Computed values

Crystal, System, Method, Remark, "r(I-Al) at the TS, bond formed [Å]", "r(H-F) at the TS, bond formed [Å]", "Hydrogen-iodine distance in the transition-state geometry, for the bond that breaks [Å]", "Fluorine-aluminum distance in the transition-state geometry, for the bond that breaks [Å]", Lower bound on the imaginary frequency of the first-order saddle point [cm⁻¹]
"surface-fluorinated α-Al2O3(0001), 10.2 F nm⁻²", "ligand transfer F* + HI → I* + HF, which hands I to a top Al atom (originally bonded to 2 O and 2 F), 1.37 nm² supercell", r²SCAN+rVV10, the starting site has a lower form, 2.69, 1.13, 1.94, 1.83, 258